Relaxed structures from a DFT study of interstitial H at the intrinsic stacking fault on (111) in C (Fd-3m)

They can include metastable forms, forms that only their symmetry keeps from distorting, and reference structures, such as a clean host or a free molecule. Many lattices were held, and may come from another functional. Learned potentials proposed many of the starting structures, and made any amorphous part.

A periodic cell with the fault and a point defect at one site (264 C and 1 H atoms, charge +1), relaxed in r2SCAN:
265
Lattice="7.5537 -4.3611 0 0 8.7223 0 0 0 22.6721" pbc="T T T"
C 3.778 -2.181 1.514
C 6.295 -2.181 1.514
C 0.001 0 1.514
C 2.519 -0.001 1.514
C 5.037 0 1.514
C 1.26 2.18 1.514
C 3.778 2.18 1.514
C 6.296 2.18 1.514
C 0.001 4.361 1.514
C 2.519 4.361 1.514
C 5.037 4.361 1.514
C 1.26 6.541 1.514
C 5.037 -2.908 2.027
C 1.26 -0.728 2.027
C 3.778 -0.728 2.027
C 6.296 -0.728 2.027
C 0.001 1.453 2.027
C 2.519 1.453 2.027
C 5.037 1.453 2.027
C 1.26 3.633 2.027
C 3.778 3.633 2.027
C 6.296 3.634 2.027
C 0.001 5.814 2.027
C 2.519 5.814 2.027
C 5.039 -2.909 3.569
C 1.262 -0.729 3.568
C 3.78 -0.729 3.568
C 6.298 -0.729 3.569
C 0.003 1.452 3.568
C 2.521 1.452 3.568
C 5.039 1.452 3.568
C 1.262 3.632 3.568
C 3.78 3.632 3.568
C 6.298 3.633 3.568
C 0.003 5.813 3.568
C 2.521 5.813 3.568
C 6.298 -3.636 4.082
C 2.522 -1.456 4.081
C 5.04 -1.456 4.082
C 1.262 0.725 4.081
C 3.781 0.725 4.081
C 6.299 0.725 4.082
C 0.004 2.905 4.082
C 2.521 2.905 4.082
C 5.04 2.906 4.081
C 1.263 5.085 4.081
C 3.78 5.086 4.082
C 0.004 7.267 4.081
C 6.301 -3.637 5.624
C 2.524 -1.458 5.622
C 5.042 -1.457 5.624
C 1.264 0.724 5.623
C 3.783 0.724 5.622
C 6.301 0.724 5.623
C 0.006 2.904 5.624
C 2.523 2.904 5.623
C 5.042 2.905 5.622
C 1.264 5.084 5.622
C 3.782 5.085 5.623
C 0.006 7.266 5.623
C 3.783 -2.185 6.136
C 6.302 -2.185 6.139
C 0.006 -0.003 6.137
C 2.525 -0.004 6.134
C 5.043 -0.003 6.136
C 1.265 2.177 6.137
C 3.784 2.178 6.134
C 6.302 2.178 6.136
C 0.006 4.357 6.137
C 2.523 4.357 6.137
C 5.042 4.358 6.137
C 1.265 6.537 6.134
C 3.785 -2.186 7.677
C 6.304 -2.186 7.684
C 0.009 -0.005 7.68
C 2.528 -0.006 7.673
C 5.044 -0.004 7.677
C 1.268 2.176 7.68
C 3.788 2.178 7.674
C 6.304 2.177 7.678
C 0.007 4.356 7.679
C 2.525 4.355 7.679
C 5.044 4.358 7.679
C 1.267 6.533 7.674
C 5.044 -2.912 8.194
C 3.787 -0.733 8.189
C 6.302 -0.731 8.193
C 0.013 1.447 8.2
C 2.532 1.45 8.184
C 5.047 1.451 8.189
C 1.265 3.629 8.195
C 3.785 3.63 8.191
C 6.303 3.632 8.194
C 0.008 5.81 8.191
C 2.526 5.807 8.19
C 1.269 7.985 8.183
C 5.043 -2.911 9.735
C 3.789 -0.734 9.728
C 6.299 -0.73 9.733
C 2.545 1.45 9.716
C 5.051 1.451 9.728
C 1.264 3.629 9.738
C 3.786 3.629 9.732
C 6.303 3.631 9.735
C 0.009 5.81 9.732
C 2.528 5.804 9.73
C 1.274 7.973 9.715
C 0.013 1.446 9.753
C 1.304 0.698 10.224
C 3.802 0.722 10.243
C 2.525 2.901 10.248
C 0.008 7.264 10.248
C 2.532 7.252 10.244
C 6.302 -3.636 10.257
C 5.041 -1.457 10.252
C 7.553 -1.455 10.259
C 6.305 0.727 10.251
C 5.044 2.905 10.252
C 1.266 5.083 10.253
C 3.783 5.08 10.252
C 1.479 0.586 11.724
C 5.03 -1.451 11.82
C 7.506 -1.403 11.828
C 3.829 0.719 11.809
C 6.299 0.746 11.818
C 2.522 2.897 11.809
C 5.04 2.911 11.817
C 1.26 5.084 11.818
C 3.769 5.079 11.817
C 6.265 5.087 11.822
C 2.538 7.241 11.811
C 0.005 7.27 11.811
H 0.864 1.433 12.162
C 3.786 -0.734 12.341
C 2.595 1.436 12.331
C 5.055 1.464 12.343
C 3.777 3.631 12.343
C 6.299 3.637 12.35
C 0.005 5.817 12.344
C 2.518 5.801 12.344
C 5.007 5.816 12.35
C 1.279 7.965 12.338
C 7.325 -2.786 12.433
C 6.267 -0.689 12.351
C 1.251 3.629 12.351
C 7.501 -2.882 13.942
C 1.256 -0.723 13.903
C 3.774 -0.726 13.909
C 6.281 -0.709 13.918
C 2.52 1.451 13.901
C 5.034 1.46 13.91
C 7.55 1.457 13.908
C 1.253 3.635 13.913
C 3.771 3.636 13.908
C 6.29 3.637 13.913
C 2.511 5.815 13.909
C 5.016 5.817 13.917
C 2.514 -1.451 14.426
C 5.026 -1.449 14.433
C 7.538 -1.433 14.446
C 1.246 0.733 14.408
C 3.775 0.727 14.428
C 6.288 0.737 14.433
C 2.514 2.908 14.423
C 5.03 2.911 14.429
C 7.55 2.911 14.425
C 1.253 5.091 14.429
C 3.765 5.09 14.431
C 6.268 5.088 14.448
C 2.511 -1.45 15.967
C 5.028 -1.45 15.972
C 7.545 -1.444 15.978
C 1.248 0.734 15.96
C 3.771 0.73 15.968
C 6.289 0.734 15.972
C 2.512 2.908 15.966
C 5.029 2.911 15.97
C 7.549 2.912 15.967
C 1.253 5.092 15.969
C 3.768 5.09 15.971
C 6.282 5.09 15.979
C 7.546 -4.357 16.481
C 3.77 -2.177 16.483
C 6.286 -2.176 16.488
C 2.51 0.004 16.477
C 5.03 0.004 16.484
C 7.547 0.007 16.487
C 1.252 2.185 16.48
C 3.771 2.183 16.482
C 6.289 2.186 16.483
C 2.511 4.363 16.482
C 5.026 4.363 16.488
C 1.254 6.546 16.482
C 7.549 -4.358 18.023
C 3.771 -2.177 18.024
C 6.288 -2.177 18.026
C 2.511 0.004 18.021
C 5.03 0.004 18.024
C 7.548 0.005 18.026
C 1.253 2.183 18.023
C 3.771 2.183 18.023
C 6.29 2.185 18.024
C 2.512 4.363 18.024
C 5.029 4.364 18.026
C 1.254 6.545 18.023
C 5.03 -2.904 18.538
C 7.549 -2.904 18.537
C 1.254 -0.723 18.536
C 3.771 -0.723 18.536
C 6.289 -0.723 18.538
C 2.512 1.457 18.536
C 5.031 1.457 18.537
C 7.549 1.458 18.538
C 1.254 3.637 18.537
C 3.771 3.637 18.538
C 6.29 3.638 18.537
C 2.512 5.818 18.537
C 5.032 -2.905 20.079
C 7.55 -2.905 20.078
C 1.255 -0.724 20.078
C 3.772 -0.724 20.077
C 6.291 -0.724 20.079
C 2.514 1.456 20.078
C 5.032 1.456 20.078
C 7.55 1.457 20.078
C 1.255 3.636 20.078
C 3.772 3.636 20.078
C 6.291 3.637 20.078
C 2.514 5.817 20.078
C 6.291 -3.632 20.591
C 2.514 -1.452 20.59
C 5.032 -1.451 20.591
C 7.55 -1.452 20.591
C 1.256 0.729 20.591
C 3.773 0.729 20.59
C 6.291 0.729 20.591
C 2.514 2.909 20.591
C 5.032 2.91 20.591
C 7.55 2.91 20.591
C 1.255 5.09 20.591
C 3.773 5.09 20.591
C 6.293 -3.633 22.132
C 2.516 -1.453 22.131
C 5.034 -1.453 22.132
C 7.552 -1.453 22.132
C 1.258 0.728 22.132
C 3.775 0.728 22.131
C 6.293 0.728 22.132
C 2.516 2.908 22.132
C 5.034 2.908 22.132
C 7.552 2.909 22.132
C 1.257 5.089 22.132
C 3.775 5.089 22.132
C 7.553 -4.36 22.645
C 3.776 -2.18 22.644
C 6.294 -2.18 22.645
C 2.517 0 22.645
C 5.035 0.001 22.645
C 7.553 0.001 22.645
C 1.258 2.181 22.645
C 3.776 2.181 22.645
C 6.294 2.181 22.645
C 2.517 4.362 22.645
C 5.035 4.362 22.645
C 1.258 6.542 22.645

A periodic cell with the fault and a point defect at one site (264 C and 1 H atoms, charge +1), relaxed in r2SCAN:
265
Lattice="7.5537 -4.3611 0 0 8.7223 0 0 0 22.6721" pbc="T T T"
C 3.777 -2.181 1.507
C 6.295 -2.181 1.507
C 0.001 0 1.506
C 2.518 -0.001 1.507
C 5.036 0 1.506
C 1.259 2.181 1.507
C 3.778 2.181 1.507
C 6.296 2.181 1.507
C 0 4.361 1.507
C 2.518 4.361 1.507
C 5.037 4.361 1.507
C 1.259 6.541 1.507
C 5.036 -2.908 2.021
C 3.777 -0.728 2.019
C 6.294 -0.726 2.019
C 0 1.454 2.019
C 2.518 1.454 2.019
C 5.037 1.454 2.019
C 1.259 3.635 2.018
C 3.778 3.635 2.018
C 6.297 3.635 2.019
C 0 5.815 2.021
C 2.518 5.814 2.02
C 1.259 7.994 2.019
C 5.036 -2.908 3.562
C 7.552 -2.907 3.558
C 3.778 -0.729 3.558
C 6.293 -0.726 3.559
C 2.518 1.453 3.557
C 5.039 1.454 3.558
C 1.257 3.636 3.557
C 3.779 3.636 3.557
C 6.298 3.635 3.558
C 0 5.815 3.562
C 2.518 5.813 3.56
C 1.259 7.993 3.558
C 6.295 -3.634 4.075
C 5.036 -1.454 4.075
C 7.55 -1.452 4.068
C 1.257 0.725 4.067
C 3.779 0.724 4.066
C 6.296 0.727 4.075
C 2.518 2.911 4.065
C 5.041 2.91 4.066
C 1.259 5.088 4.075
C 3.778 5.088 4.075
C 0.001 7.268 4.075
C 2.518 7.266 4.07
C 6.294 -3.634 5.618
C 5.035 -1.455 5.618
C 7.546 -1.449 5.605
C 1.254 0.724 5.603
C 3.783 0.723 5.601
C 6.296 0.727 5.618
C 2.518 2.914 5.599
C 5.046 2.913 5.602
C 1.259 5.088 5.618
C 3.778 5.088 5.618
C 0.001 7.267 5.618
C 2.518 7.262 5.611
C 3.777 -2.181 6.134
C 6.294 -2.181 6.132
C 2.518 -0.009 6.104
C 5.038 -0.002 6.13
C 1.246 2.187 6.094
C 3.791 2.188 6.087
C 6.296 2.18 6.131
C 0 4.361 6.133
C 2.518 4.363 6.129
C 5.036 4.362 6.131
C 7.552 4.359 6.131
C 1.259 6.541 6.133
C 1.239 2.186 7.629
C 3.801 2.189 7.61
C 3.776 -2.181 7.68
C 6.294 -2.181 7.677
C 2.518 -0.019 7.655
C 5.038 -0.003 7.676
C 6.295 2.18 7.677
C 0.001 4.359 7.68
C 2.518 4.362 7.676
C 5.036 4.36 7.678
C 7.552 4.359 7.677
C 1.259 6.541 7.679
C 2.511 1.444 7.938
C 3.781 -0.724 8.197
C 6.296 -0.729 8.197
C 0 1.448 8.189
C 5.033 1.448 8.187
C 1.266 3.631 8.193
C 3.772 3.633 8.188
C 6.293 3.632 8.196
C 0 5.813 8.196
C 2.518 5.815 8.197
C 5.035 5.814 8.196
C 1.255 7.996 8.195
H 2.681 1.893 8.97
C 5.036 -2.908 9.739
C 3.773 -0.73 9.746
C 6.293 -0.727 9.74
C 0.002 1.459 9.74
C 5.029 1.459 9.742
C 7.552 1.453 9.739
C 1.256 3.629 9.75
C 3.779 3.63 9.75
C 6.296 3.634 9.74
C 2.517 5.812 9.741
C 1.262 7.992 9.742
C 2.516 1.439 9.993
C 6.296 -3.634 10.26
C 5.035 -1.455 10.262
C 7.551 -1.453 10.265
C 1.243 0.717 10.288
C 3.791 0.714 10.302
C 6.292 0.727 10.26
C 2.515 2.935 10.336
C 5.037 2.908 10.265
C 1.257 5.087 10.263
C 3.777 5.088 10.262
C -0.001 7.268 10.261
C 2.517 7.265 10.264
C 6.294 -3.634 11.828
C 2.518 -1.453 11.832
C 5.037 -1.455 11.829
C 6.296 0.727 11.828
C 0 2.908 11.833
C 5.036 2.907 11.833
C 7.553 2.907 11.828
C 1.258 5.09 11.831
C 3.778 5.09 11.831
C 1.249 0.722 11.858
C 3.789 0.72 11.863
C 2.518 2.925 11.876
C 5.036 -2.907 12.35
C 7.548 -2.906 12.359
C 3.779 -0.733 12.361
C 6.295 -0.727 12.352
C 2.518 1.454 12.38
C 5.042 1.455 12.361
C 1.253 3.641 12.367
C 3.782 3.641 12.366
C 6.295 3.635 12.351
C 0 5.816 12.35
C 2.518 5.816 12.352
C 1.257 7.991 12.359
C 5.036 -2.907 13.916
C 7.552 -2.906 13.921
C 3.777 -0.73 13.922
C 6.294 -0.726 13.916
C 2.518 1.453 13.93
C 5.038 1.455 13.922
C 1.256 3.637 13.924
C 3.78 3.637 13.925
C 6.296 3.635 13.916
C 0 5.815 13.916
C 2.518 5.814 13.917
C 1.259 7.993 13.921
C 6.294 -3.634 14.434
C 5.037 -1.455 14.435
C 7.552 -1.453 14.437
C 1.257 0.726 14.439
C 3.779 0.726 14.44
C 6.296 0.727 14.435
C 2.518 2.91 14.441
C 5.038 2.909 14.437
C 1.258 5.09 14.436
C 3.778 5.09 14.436
C 0 7.268 14.434
C 2.518 7.267 14.436
C 6.295 -3.635 15.973
C 2.518 -1.454 15.974
C 5.037 -1.454 15.974
C 1.258 0.726 15.975
C 3.778 0.726 15.976
C 6.296 0.727 15.974
C -0.001 2.907 15.975
C 2.518 2.908 15.976
C 5.037 2.908 15.975
C 1.259 5.089 15.974
C 3.777 5.089 15.974
C 0 7.268 15.973
C 3.777 -2.18 16.487
C 6.295 -2.181 16.487
C 0 -0.001 16.487
C 2.518 -0.001 16.487
C 5.037 -0.001 16.487
C 1.259 2.181 16.487
C 3.778 2.181 16.487
C 6.295 2.18 16.487
C 0 4.361 16.487
C 2.518 4.362 16.487
C 5.036 4.361 16.487
C 1.259 6.542 16.487
C 3.777 -2.18 18.026
C 6.295 -2.181 18.026
C 0 0 18.026
C 2.518 0 18.026
C 5.036 0 18.026
C 1.259 2.18 18.026
C 3.777 2.181 18.026
C 6.295 2.18 18.026
C 0 4.361 18.026
C 2.518 4.362 18.026
C 5.036 4.361 18.026
C 1.259 6.542 18.026
C 5.036 -2.908 18.538
C 1.259 -0.727 18.538
C 3.777 -0.727 18.538
C 6.295 -0.727 18.538
C 0 1.453 18.538
C 2.518 1.454 18.538
C 5.036 1.453 18.538
C 1.259 3.634 18.538
C 3.777 3.634 18.538
C 6.295 3.634 18.538
C 0 5.815 18.538
C 2.518 5.815 18.538
C 5.036 -2.908 20.077
C 1.259 -0.727 20.077
C 3.777 -0.727 20.077
C 6.295 -0.727 20.077
C 0 1.454 20.077
C 2.518 1.454 20.077
C 5.036 1.454 20.077
C 1.259 3.634 20.077
C 3.777 3.634 20.077
C 6.295 3.634 20.077
C 0 5.815 20.077
C 2.518 5.815 20.077
C 6.295 -3.634 20.589
C 2.518 -1.454 20.589
C 5.036 -1.454 20.589
C 1.259 0.727 20.589
C 3.777 0.727 20.589
C 6.295 0.727 20.589
C 0 2.907 20.589
C 2.518 2.907 20.589
C 5.036 2.907 20.589
C 1.259 5.088 20.589
C 3.777 5.088 20.589
C 0 7.268 20.589
C 6.295 -3.634 22.128
C 2.518 -1.454 22.128
C 5.036 -1.454 22.128
C 1.259 0.727 22.128
C 3.777 0.727 22.128
C 6.295 0.727 22.128
C 0 2.907 22.128
C 2.518 2.907 22.128
C 5.036 2.907 22.128
C 1.259 5.088 22.128
C 3.777 5.088 22.128
C 0 7.268 22.128
C 3.777 -2.181 22.64
C 6.295 -2.181 22.64
C 0.001 0 22.64
C 2.518 0 22.64
C 5.036 0 22.64
C 1.259 2.181 22.64
C 3.777 2.181 22.64
C 6.295 2.18 22.64
C 0 4.361 22.64
C 2.518 4.361 22.64
C 5.036 4.361 22.64
C 1.259 6.541 22.64

A periodic cell with the fault and a point defect at one site (264 C and 1 H atoms, charge +1), relaxed in r2SCAN:
265
Lattice="7.5537 -4.3611 0 0 8.7223 0 0 0 22.6721" pbc="T T T"
C 7.552 -4.36 1.512
C 3.775 -2.179 1.512
C 6.293 -2.179 1.512
C 2.516 0.001 1.512
C 5.034 0.002 1.512
C 7.552 0.001 1.512
C 1.257 2.182 1.512
C 3.775 2.182 1.512
C 6.293 2.182 1.512
C 2.516 4.363 1.512
C 5.034 4.363 1.512
C 1.257 6.543 1.512
C 5.033 -2.906 2.025
C 7.551 -2.906 2.025
C 1.257 -0.726 2.025
C 3.774 -0.725 2.025
C 6.292 -0.725 2.024
C 2.516 1.455 2.025
C 5.033 1.455 2.025
C 7.551 1.455 2.025
C 1.257 3.636 2.025
C 3.775 3.636 2.025
C 6.292 3.636 2.025
C 2.516 5.816 2.025
C 5.032 -2.905 3.567
C 7.55 -2.905 3.566
C 1.255 -0.725 3.567
C 3.773 -0.724 3.567
C 6.29 -0.724 3.565
C 2.515 1.456 3.567
C 5.032 1.456 3.567
C 7.55 1.456 3.566
C 1.255 3.637 3.566
C 3.774 3.637 3.567
C 6.291 3.636 3.567
C 2.515 5.817 3.567
C 6.291 -3.632 4.08
C 2.514 -1.451 4.08
C 5.031 -1.451 4.079
C 7.548 -1.45 4.077
C 1.255 0.729 4.08
C 3.773 0.729 4.081
C 6.29 0.73 4.079
C 2.515 2.91 4.08
C 5.032 2.91 4.081
C 7.55 2.91 4.08
C 1.255 5.091 4.08
C 3.773 5.091 4.081
C 6.289 -3.631 5.621
C 2.513 -1.45 5.622
C 5.03 -1.45 5.621
C 7.544 -1.448 5.616
C 1.252 0.73 5.621
C 3.772 0.73 5.624
C 6.289 0.731 5.62
C 2.512 2.912 5.622
C 5.031 2.911 5.624
C 7.549 2.91 5.622
C 1.254 5.092 5.621
C 3.772 5.092 5.622
C 3.772 -2.176 6.136
C 6.287 -2.177 6.133
C 2.513 0.004 6.136
C 5.031 0.003 6.135
C 7.546 0.006 6.132
C 1.247 2.188 6.125
C 3.772 2.183 6.139
C 6.289 2.184 6.137
C 2.513 4.366 6.135
C 5.03 4.364 6.136
C 7.547 4.364 6.135
C 1.254 6.546 6.135
C 3.771 -2.177 7.679
C 6.283 -2.177 7.675
C 2.507 0.002 7.68
C 5.033 0.001 7.678
C 7.544 0.01 7.673
C 1.229 2.198 7.656
C 3.771 2.187 7.686
C 6.291 2.184 7.679
C 2.511 4.368 7.676
C 5.03 4.364 7.678
C 7.545 4.364 7.677
C 1.255 6.546 7.677
C 7.536 -2.903 8.186
C 3.775 -0.72 8.194
C 6.291 -0.725 8.193
C 5.036 1.448 8.198
C 2.488 1.469 8.165
C 7.551 1.461 8.193
C 3.771 3.639 8.192
C 6.287 3.636 8.194
C 1.244 3.651 8.184
C 2.514 5.821 8.194
C 5.029 5.817 8.193
C 1.252 7.998 8.192
C 2.297 1.566 9.643
C 7.521 -2.902 9.729
C 3.789 -0.75 9.737
C 1.258 -0.724 9.731
C 6.3 -0.73 9.737
C 5.1 1.438 9.743
C 3.768 3.636 9.728
C 6.291 3.634 9.736
C 1.226 3.674 9.727
C 0.014 5.826 9.736
C 2.52 5.82 9.736
C 5.033 5.806 9.735
H 3.303 1.477 10.167
C 2.466 2.967 10.243
C 5.05 -1.475 10.263
C 2.519 -1.449 10.264
C 7.544 -1.449 10.257
C 3.99 0.597 10.346
C 1.223 0.729 10.251
C 6.339 0.723 10.264
C 5.036 2.899 10.265
C 1.258 5.109 10.257
C 3.776 5.088 10.258
C 6.284 5.083 10.258
C 0 7.273 10.258
C 2.524 -1.457 11.827
C 5.048 -1.469 11.831
C 1.265 0.727 11.818
C 6.318 0.724 11.832
C 0.003 2.906 11.824
C 2.515 2.908 11.816
C 5.041 2.903 11.827
C 1.266 5.089 11.824
C 3.782 5.085 11.822
C 6.3 5.082 11.823
C 0.006 7.267 11.823
C 3.829 0.692 11.861
C 1.265 -0.729 12.343
C 2.531 1.445 12.328
C 0.006 1.453 12.345
C 1.261 3.632 12.346
C 3.78 3.631 12.341
C 6.302 3.631 12.347
C 2.524 5.811 12.347
C 5.045 5.806 12.349
C 3.791 -0.751 12.367
C 6.304 -0.732 12.351
C 5.063 1.451 12.365
C 0.013 5.813 12.351
C 1.265 -0.728 13.909
C 3.785 -0.737 13.921
C 6.302 -0.731 13.914
C 2.528 1.449 13.904
C 0.007 1.451 13.909
C 5.049 1.452 13.92
C 1.264 3.631 13.91
C 3.781 3.63 13.908
C 6.301 3.631 13.911
C 0.009 5.813 13.913
C 2.524 5.811 13.911
C 5.043 5.809 13.912
C 6.301 -3.638 14.428
C 5.044 -1.46 14.433
C 1.266 0.724 14.424
C 3.786 0.722 14.429
C 6.305 0.724 14.433
C 0.006 2.904 14.429
C 2.524 2.904 14.424
C 5.042 2.906 14.43
C 1.266 5.085 14.429
C 3.783 5.084 14.427
C 0.007 7.266 14.429
C 2.523 7.264 14.431
C 6.3 -3.637 15.968
C 2.522 -1.457 15.97
C 5.042 -1.457 15.971
C 1.265 0.725 15.966
C 3.782 0.725 15.969
C 6.301 0.724 15.971
C 0.005 2.905 15.969
C 2.523 2.904 15.966
C 5.04 2.906 15.969
C 1.264 5.085 15.969
C 3.781 5.085 15.968
C 0.005 7.267 15.968
C 3.781 -2.183 16.482
C 6.3 -2.183 16.483
C 0.005 -0.002 16.481
C 2.522 -0.002 16.481
C 5.041 -0.002 16.482
C 1.264 2.178 16.481
C 3.781 2.179 16.481
C 6.3 2.179 16.482
C 0.005 4.359 16.483
C 2.523 4.358 16.481
C 5.04 4.359 16.482
C 1.263 6.539 16.482
C 3.78 -2.182 18.023
C 6.298 -2.182 18.023
C 0.004 -0.001 18.022
C 2.521 -0.001 18.022
C 5.039 -0.001 18.023
C 1.263 2.179 18.022
C 3.78 2.179 18.022
C 6.298 2.18 18.023
C 0.004 4.36 18.023
C 2.521 4.359 18.022
C 5.039 4.36 18.023
C 1.262 6.54 18.023
C 5.039 -2.909 18.536
C 1.262 -0.728 18.535
C 3.78 -0.728 18.535
C 6.298 -0.728 18.536
C 0.003 1.453 18.536
C 2.521 1.453 18.536
C 5.039 1.453 18.535
C 1.262 3.633 18.536
C 3.78 3.633 18.535
C 6.298 3.633 18.535
C 0.003 5.814 18.536
C 2.521 5.814 18.535
C 5.037 -2.908 20.076
C 1.261 -0.727 20.076
C 3.778 -0.727 20.076
C 6.296 -0.727 20.076
C 0.002 1.453 20.076
C 2.519 1.453 20.076
C 5.037 1.454 20.076
C 1.261 3.634 20.076
C 3.778 3.634 20.076
C 6.297 3.634 20.076
C 0.002 5.814 20.077
C 2.519 5.814 20.076
C 6.296 -3.634 20.589
C 2.519 -1.454 20.589
C 5.037 -1.454 20.589
C 1.26 0.727 20.589
C 3.778 0.727 20.589
C 6.296 0.727 20.589
C 0.001 2.907 20.589
C 2.519 2.907 20.589
C 5.037 2.907 20.589
C 1.26 5.088 20.589
C 3.778 5.088 20.589
C 0.001 7.268 20.589
C 6.295 -3.634 22.13
C 2.518 -1.453 22.13
C 5.036 -1.453 22.13
C 1.259 0.727 22.13
C 3.776 0.728 22.13
C 6.294 0.727 22.13
C 0 2.908 22.13
C 2.518 2.908 22.13
C 5.036 2.908 22.13
C 1.259 5.088 22.13
C 3.777 5.088 22.13
C 0 7.269 22.13
C 3.776 -2.18 22.643
C 6.294 -2.18 22.643
C -0.001 0.001 22.643
C 2.517 0.001 22.643
C 5.035 0.001 22.643
C 1.258 2.181 22.643
C 3.776 2.181 22.643
C 6.294 2.181 22.643
C -0.001 4.362 22.643
C 2.517 4.362 22.643
C 5.035 4.362 22.643
C 1.258 6.542 22.643
